Calculated properties

Compound	Case	Functional	Remark	Estimated outward translational kinetic energy of emitted AlCl₃ far from the surface, given a recoil of 11.55 eV [eV]	Estimated outward translational kinetic energy of emitted AlCl₃ far from the surface, given a recoil of 14.44 eV [eV]
α-Al₂O₃(0001), clean to start with, with oxygen replaced by 2 chlorine atoms at 2.9 per nm²	recoil ejection of AlCl from the surface, kick along the outward normal to the group fragment of 1 Al and 1 Cl as a whole, which has 2 Al-O and 2 Al-Cl bonds to the surface and whose Al lies 1.64 Å below the highest atom, 1.37 nm² cell at 0 K	r²SCAN molecular dynamics	not checked against measurements	1.64	3.62